{"compound": "shorted FeCAP made of (001)-oriented Pca21 HfO2 and (111)-oriented, zirconium-terminated ZrN electrodes", "system": "8 cation planes thick, rock-salt ZrN strained to fit the film, abrupt single-domain model, polarization counted from cubic fluorite, at the interface that the polarization points away from", "method": "r²SCAN+rVV10", "remark": "not checked against measurements; the electrode is strained by up to 6.9%", "distance from the film's outermost cations to the electrode's first plane [Å]": 2.88, "buckling of the electrode's first plane [Å]": 0.21, "Bader charge of the nearer half of the electrode [e/nm²]": 6.24, "mean Bader charge of the film's outermost O [e]": -1.41, "greatest height of the film's O beyond its outermost cations [Å]": 1.64}